DFT results

formula, symmetry, lab value, method, remark, result
CaV2O6 (calcium metavanadate), #12, -, HSE06, -, calculated least direct gap 4.65 eV; density 2.90 g/cm³; energy above competing phases -30 meV/atom
olivine GeMgMnO4, -, -, HSE06, -, calculated least direct gap 3.46 eV; density 4.41 g/cm³
In2Na2S6Si, #9, band gap 3.27 eV (monoclinic), HSE06, -, calculated least direct gap 3.46 eV
Ba2HfO4, #139, -, HSE06, -, calculated least direct gap 5.07 eV; density 7.36 g/cm³; energy above competing phases -11 meV/atom
AsInO3, #62, -, HSE06, -, calculated least direct gap 3.44 eV; density 6.32 g/cm³; energy above competing phases 70 meV/atom
SrGe(PO4)2, C2/c, -, HSE06, -, calculated least direct gap 6.71 eV; calculated band gap with spin-orbit coupling 6.50 eV
CdCu2GeSSe3, #8, -, HSE06, -, calculated least direct gap 1.05 eV
KCu2NbS4, Ama2, -, r2SCANh, -, calculated least direct gap 2.67 eV; density 3.39 g/cm³; energy above competing phases -6 meV/atom
HfK2MgO4, #10, -, r²SCAN, -, calculated least direct gap 4.15 eV
AgO13P4Ta, #19, -, HSE06, -, calculated least direct gap 3.69 eV; calculated band gap with spin-orbit coupling 3.53 eV
AlSiTe, #166, -, HSE06, -, calculated least direct gap 2.17 eV; density 3.52 g/cm³; energy above competing phases 7 meV/atom
Ag2ZnSnS4, I-42m, -, HSE06, -, calculated least direct gap 1.35 eV; calculated band gap with spin-orbit coupling 1.34 eV
CdHCl3, P21, -, HSE06, -, calculated least direct gap 5.26 eV
SbO(PO4), C2/c, -, HSE06, -, calculated least direct gap 4.84 eV; calculated band gap with spin-orbit coupling 4.84 eV
Ba3N8O6P6, #147, -, HSE06, -, calculated least direct gap 6.11 eV; density 4.42 g/cm³; energy above competing phases -57 meV/atom
ClK3Te, #62, -, HSE06, -, calculated least direct gap 2.83 eV
BaC4O4 (barium squarate), #140, -, HSE06, -, calculated least direct gap 4.28 eV; calculated band gap with spin-orbit coupling 4.18 eV; density 3.25 g/cm³; energy above competing phases 318 meV/atom
BiRuSe, #14, -, HSE06, -, calculated least direct gap 1.04 eV; calculated band gap with spin-orbit coupling 0.83 eV
Ag4Br5Cu, #160, -, HSE06, -, calculated least direct gap 1.96 eV; calculated band gap with spin-orbit coupling 1.91 eV
Ag2CdGeTe4, #82, -, HSE06, -, calculated least direct gap 0.82 eV; calculated band gap with spin-orbit coupling 0.57 eV
GaInMgTe4, #82, -, HSE06, -, calculated least direct gap 2.16 eV; calculated band gap with spin-orbit coupling 1.85 eV
BiInO4, #65, -, HSE06, -, calculated least direct gap 0.80 eV
GeRb2Se3, #12, -, HSE06, -, calculated least direct gap 2.57 eV
Cl2HgKNO3, #194, -, HSE06, -, calculated least direct gap 5.15 eV
CaMo5O8, P21/c, -, HSE06, -, calculated least direct gap 0.70 eV; calculated band gap with spin-orbit coupling 0.69 eV
K2NiF4-type barium orthostannate, -, "Ba2SnO4 (I4/mmm): density 6.4 g/cm³ (nanostructure, experimental, nanocrystalline powder, hydrostatic in toluene)", HSE06, -, calculated least direct gap 4.81 eV; calculated band gap with spin-orbit coupling 4.45 eV; density 6.64 g/cm³; energy above competing phases -31 meV/atom
BiCaO5V, #61, -, HSE06, -, calculated least direct gap 4.67 eV
Sb3Se6Tb, #11, -, HSE06, 4f levels left out, calculated least direct gap 1.07 eV
NiO2Zn, #166, -, HSE06, -, calculated least direct gap 3.35 eV; density 6.87 g/cm³; energy above competing phases 77 meV/atom
Br3InK, #147, -, HSE06, -, calculated least direct gap 3.38 eV; calculated band gap with spin-orbit coupling 3.30 eV
AsAuK2S4, #11, -, HSE06, -, calculated least direct gap 1.78 eV; calculated band gap with spin-orbit coupling 1.73 eV
InLi3Nb8O22, #1, -, r2SCANh, -, calculated least direct gap 1.93 eV; calculated band gap with spin-orbit coupling 1.86 eV; density 4.93 g/cm³; energy above competing phases 54 meV/atom